First-principles data

We ran LAK on r2SCAN geometries on an O atom (bonded to 3 Ga and 1 Zn; to 3 Ga without the defect; 3.78 Å from the defect) at interstitial H (charge -1; as a hydroxyl; nearest metals Zn at 2.1 Å, Ga at 2.3 Å, Ga at 2.5 Å, In at 2.9 Å and In at 3.2 Å) in amorphous phase of InGaZnO₄ (270 K/ps quench) (remark: such values missed their lab check; a learned potential made the glass; metals trap two of the electrons, and in HSE06 such forms are almost never as stable as charge +1; includes a lasting rearrangement of the glass) and found that its ¹⁷O C_Q is -3.12 MHz.